Simulation summary

When MgZnO₂, Pmc2₁ phase, with 6.25% of Zn replaced by Ga (1.3 × 10^21 cm^-3) (ordered alloy, periodic array of neutral dopants, at the undoped r2SCAN lattice, no spin-orbit coupling) is calculated with TASK on r2SCAN geometries (remark: the same calculation in HSE06 missed its lab check), the Fermi energy measured from the top of the valence band is 4.654 eV, the energy upshift ΔE of the fundamental absorption edge is 0.887 eV, the conduction-electron optical mass m_opt is 0.512 m0 and the unscreened free-carrier plasma energy is 1.89 eV.
We ran DFT-r2SCAN on a Zn atom (bonded to 4 O at 1.93 to 2.10 Å) in amorphous ternary oxide containing gallium and zinc in a mole ratio of 2 to 1 (defect-free, quenched sample 7) (remark: such values missed their lab check; a learned potential made the glass) and found that its C_Q(⁶⁷Zn) is -19.3 MHz and its EFG tensor asymmetry is 0.83.
When the reaction Al(C2H5)(EtCp)* → Al(C2H5)* + (EtCp)* on Al/Ru-terminated RuAl(110) is calculated with rev-vdW-DF2 (remark: this method missed its lab check; an adsorbate's ring lies on the surface, and has nearly left its metal), the energy barrier for the surface reaction from the adsorbed initial state is 0.27 eV.
When Co(acac)2 adsorbed on Si-terminated CoSi2(111) precovered with 2.7 N(CH3)2 per nm² (1.49 nm² cell, acac: acetylacetonate) is calculated with rev-vdW-DF2 (remark: this method missed its lab check on clean surfaces), the E_ads (negative if bound) is -1.57 eV and the E_ads − E_ads(clean surface), positive if weaker is 0.41 eV.
We ran r2SCAN on HSE06 geometries on Si on Hf's site next to Zr on Hf's site in HfO2 in Pca21 (charge -1, spin 1/2, about C1 symmetry, nucleus: Si with 3 O at 1.68 to 1.71 Å, part of the defect and with the most spin) (remark: the electron may be partly the host's own) and found that its Voronoi spin population of the atom is 0.600 electrons.
We ran r2SCAN+rVV10 on the etch step F2(g) → F (on the site's neighbour Si) + F (on the site's own Si), with the surface's Si-Si parted (the first reaction of F2 near the Si-Si back bond of (*Si)(*SiF)2SiF) on F-Si(110) surface with each top Si atom singly terminated (1.25 nm² cell) and found that its scissile F–F bond length in the transition-state geometry is 1.46 Å.
When the band of the rock of CH3 bonded to Sn (the higher in wavenumber of 2 such; 3 modes per cell) at the reacting site before the step O-SnMe3* + H2O → O-SnMe2(OH)* + CH4 (earlier: SnMe4 binds at O-H and loses Me as CH4) on a-InGaZnO₄ surface at a coverage of 6.9 OH/nm² (1.2 nm² cell) is calculated with r2SCAN+rVV10 (remark: such values missed their lab check in r2SCAN+rVV10; one small patch, and a learned potential made the glass), the lowest harmonic frequency in the band is 786 cm-1, the harmonic vibrational frequency of the band's highest mode is 798 cm-1, the vibrational wavenumber (harmonic, probing field normal to the surface) is 789 cm-1 and the infrared absorption wavenumber (harmonic approx., in-plane field) is 795 cm-1.
When the gas-phase protolysis MoHCp(CO)3 + HCl → MoCpCl(CO)3 + H2 is calculated with ωB97M-V//ωB97X-D3(BJ), the κ_Eck at 100 °C for the highest-lying TS is 1.3, the κ_Eck at 200 °C for the highest-lying TS is 1.2, the κ_Eck at 300 °C for the highest-lying TS is 1.1 and the κ_Eck at 400 °C for the highest-lying TS is 1.1.
We ran DFT-r2SCAN on interstitial Co in amorphous Ga₂O₃ (charge +2, Fermi level at mid-gap, mean over cells' lowest sites) (remark: not checked against measurements; a learned potential made the glass) and found that its incorporation energy with respect to bulk Co is -1.47 eV and its solution energy with a gas-phase Co atom as reference is -6.09 eV.
We ran DD-r2SCAN on B migration by the interstitial mechanism in ZrSiO4 in I41/amd (path: the lowest for long-range travel, charge -1) (remark: a rival form or path lies close; not checked against measurements) and found that its pressure derivative of the migration barrier, dE_m/dP is -3.9 Å³, its strain derivative of the migration barrier for biaxial strain in the (001) plane (tensile positive) is 77 meV/%, its lowest (signed) strain coefficient of the migration energy among orientations, under uniaxial tension along [100] is 14 meV/% and its highest change in migration barrier per unit tensile strain over all orientations, uniaxial stress along [100] is 58 meV/%.
When Sr at the Zr position complexed with F at the O position (Sr_Zr–F_O) in monoclinic zirconia (charge 0, spin 1/2, on the O site with 3 Zr at a mean 2.09 Å, about C1 symmetry, nucleus: Zr with 7 O at 2.05 to 2.25 Å, 3.12 Å from the atom with the most spin) is calculated with r2SCAN on HSE06 geometries (remark: this charge is never the stable one; the isotropic part is numerically unsure by about 3 MHz; the isotropic part lacks core polarization; in a test radical the isotropic part was over 25% off the all-electron value), the isotropic ⁹¹Zr HFCC is 4.23 MHz.
We ran RPBE//rev-vdW-DF2 on the reaction Rh(MeCp)* → Rh(cyclo[C(CH2)CHCHCHCH])* + H* on Rh(100) (remark: a ligand is bound by another atom than usual; an adsorbate's ring lies on the surface, and has nearly left its metal; the barrier may be too low, as DFT didn't follow the whole path) and found that its energy barrier for the surface reaction from the adsorbed initial state is 0.55 eV.
When the reaction Pt(CH3)3(Cp)* → Pt(CH2)(CH3)2(Cp)* + H* on Si-terminated PtSi(011) (axes b < a < c) precovered with 15.8 Si per nm² (1.58 nm² cell) is calculated with rev-vdW-DF2 (remark: this method missed its lab check on clean surfaces' barriers; the search may have missed a lower arrangement of the layer; it binds differently on the clean surface), the transition-state energy relative to that on the clean surface, both referenced to the gas phase is 0.86 eV.
When the gas-phase dissociative electron attachment e⁻ + PdH(hfac) → Pd(hfac) + H⁻ (hfac: hexafluoroacetylacetonato) is calculated with r2SCAN-D4//ωB97X-D3(BJ) (remark: not checked against measurements), the minimum energy thermochemically required for the reaction at 0 K is 1.60 eV.
We ran HSE06 on r2SCAN geometries on a Ga atom (bonded to 4 O at 1.83 to 1.91 Å) (the higher in coupling of 2 such) in amorphous In-Ga oxide (In:Ga = 1:5) (defect-free, quenched sample 5) (remark: such values missed their lab check; a learned potential made the glass) and found that its ⁷¹Ga C_Q is 17.5 MHz.
When ruthenium in Fm3̄m, cubic (in hydrostatic tension) is calculated with DFT-r2SCAN (remark: run without spin, though a magnetic state lies lower at the highest stress), the negative pressure −P at an average linear strain of 0.8% is 7.47 GPa and the negative pressure −P at an average linear strain of 2% is 17.0 GPa.